At the RPBE//rev-vdW-DF2 level, HCOOH* decomposition to COOH* and H* on the (211) face of iridium carrying 1.6 acetylacetonate groups per square nanometer (1.82 nm² cell, acac: acetylacetonate) (remark: the layer has a lower arrangement that the search missed; counts from the reactant's rearranged layer; the top may be too high, as its layer is in a higher form than the reactant's; the search may have missed a lower arrangement of the layer) shows an activation energy of the reverse reaction from the separately adsorbed products of 1.50 eV.
According to rev-vdW-DF2//r2SCAN+rVV10, the reaction O-H* + InMe3 → O-InMe2* + CH4 (first ligand exchange) on hydroxylated rutile SnO2(110), with 4.7 terminal OH and 4.7 bridging OH per nm² (1.29 nm² cell) (remark: r2SCAN+rVV10 missed its lab check on barriers; other bonds change too; sensitive to the slab's thickness) has an energy barrier measured from the adsorbed state of 0.26 eV, a transition-state energy relative to the separated reactants of -0.42 eV, an activation energy of the reverse reaction starting from the adsorbed products of 1.66 eV and an E_a,overall incl. desorption (largest energy increase from any state to a later one) of 0.26 eV.